Computed values

r2SCAN run on Zn2In2Sn (space group P2/m, #10) finished: R(450 nm) = 86 %, R(550 nm) = 86 %, R(633 nm) = 87 %, R(650 nm) = 87 %
r2SCAN+rVV10 run on SnTeSe4 (space group P2/m) finished: R(450 nm) = 48 %, R(550 nm) = 45 %, R(633 nm) = 42 %, R(650 nm) = 41 %
r2SCAN run on Ag2Mg2F7 (space group Fd-3m, #227) finished: R(450 nm) = 5 %, R(550 nm) = 5 %, R(633 nm) = 3 %, R(650 nm) = 2 %
r2SCAN run on NbCo4Au (space group F-43m, #216) finished: R(450 nm) = 59 %, R(550 nm) = 55 %, R(633 nm) = 59 %, R(650 nm) = 60 %